## In3ICl2 (I4/mmm, #139)
r²SCAN+rVV10 results
density-of-states mass of conduction electrons: 0.90 m0
effective density of states at the conduction band edge at 300 K: 2.1e+19 cm^-3
splitting between the lowest and second-lowest conduction bands: 0.40 eV
valence-band hole effective mass: 0.24 m0
density of states effective mass of holes: 0.82 m0
effective density of states for holes at T = 300 K: 1.9e+19 cm^-3

## HgCuSBr (Pmma, #51)
r²SCAN+rVV10 results
density-of-states mass of conduction electrons: 0.32 m0
effective density of states at the conduction band edge at 300 K: 4.5e+18 cm^-3
splitting between the lowest and second-lowest conduction bands: 0.62 eV
valence-band hole effective mass: 1.1 m0
density of states effective mass of holes: 3.2 m0
effective density of states for holes at T = 300 K: 1.4e+20 cm^-3

## C13H15NO5 (P-1, #2)
r²SCAN+rVV10 results
density-of-states mass of conduction electrons: 6.9 m0
effective density of states at the conduction band edge at 300 K: 4.5e+20 cm^-3
splitting between the lowest and second-lowest conduction bands: 0.15 eV
valence-band hole effective mass: 11 m0
density of states effective mass of holes: 8.5 m0
effective density of states for holes at T = 300 K: 6.2e+20 cm^-3

## Y3AsS6 (Cmc21, #36)
r²SCAN results
density-of-states mass of conduction electrons: 4.4 m0
effective density of states at the conduction band edge at 300 K: 2.3e+20 cm^-3
splitting between the lowest and second-lowest conduction bands: 0.00 eV
valence-band hole effective mass: 1.2 m0
density of states effective mass of holes: 2.3 m0
effective density of states for holes at T = 300 K: 8.8e+19 cm^-3

## CdHgS2 (P3m1, #156)
r²SCAN+rVV10 results
density-of-states mass of conduction electrons: 0.078 m0
effective density of states at the conduction band edge at 300 K: 5.5e+17 cm^-3
splitting between the lowest and second-lowest conduction bands: 1.85 eV
valence-band hole effective mass: 0.96 m0
density of states effective mass of holes: 1.5 m0
effective density of states for holes at T = 300 K: 4.7e+19 cm^-3

## KTlB2Cl8 (R-3)
r²SCAN+rVV10 results
density-of-states mass of conduction electrons: 11 m0
effective density of states at the conduction band edge at 300 K: 8.6e+20 cm^-3
splitting between the lowest and second-lowest conduction bands: 0.13 eV
valence-band hole effective mass: 6.8 m0
density of states effective mass of holes: 13 m0
effective density of states for holes at T = 300 K: 1.2e+21 cm^-3

## C2H10ClN2O2P (P21, #4)
r²SCAN+rVV10 results
density-of-states mass of conduction electrons: 2.5 m0
effective density of states at the conduction band edge at 300 K: 1e+20 cm^-3
splitting between the lowest and second-lowest conduction bands: 0.39 eV
valence-band hole effective mass: 4.2 m0
density of states effective mass of holes: 9.6 m0
effective density of states for holes at T = 300 K: 7.5e+20 cm^-3

## RbCoS2O8 (C2/m, #12)
r²SCAN+U results
density-of-states mass of conduction electrons: 8.5 m0
effective density of states at the conduction band edge at 300 K: 6.2e+20 cm^-3
energy of the next same-spin conduction band above the lowest conduction band: 0.21 eV
valence-band hole effective mass: 6.3 m0
density of states effective mass of holes: 8.9 m0
effective density of states for holes at T = 300 K: 6.6e+20 cm^-3